Computed values

Compound & Symmetry & Case & Theory & Remark & Result \\
\hline
NbWIr$_{6}$ & P$\bar{6}$m2, #187 & 1 + 1 superlattice & MACE-MPA-0 (machine-learned potential) & - & Debye temperature Θ$_{D}$ from the average sound velocity 417.9 K \\
LuGe & Cmcm, #63 & - & SevenNet-0 (machine-learned potential) & - & atomic volume 21.5 Å3/atom \\
BaAu$_{2}$Al$_{2}$ & P4/nmm, #129 & - & PBEsol & doubtful & refractive index at 589 nm 1.899 \\
Y$_{2}$FeAg & P4/mmm, #123 & - & HSE06 & - & calculated bandgap energy 0.00 eV \\
Cd3Zn3SeSTe4 & #1 & m/n superlattice, m = 2, n = 2 & Stillinger-Weber (force field) & - & atomic volume 28.4 Å3/atom \\
Li$_{4}$AgAuSb$_{2}$ & P$\bar{4}$m2, #115 & 2 + 2 superlattice & PBEsol & - & atomic volume 17.4 Å3/atom \\
HfTiFe$_{4}$Al$_{2}$ & P4/nmm, #129 & 2 + 2 superlattice & PET-OMat-S (machine-learned potential) & - & compression modulus 162 GPa \\
Fe$_{3}$Al & Fm$\bar{3}$m, #225 & - & PBEsol & - & atomic volume 11.3 Å3/atom \\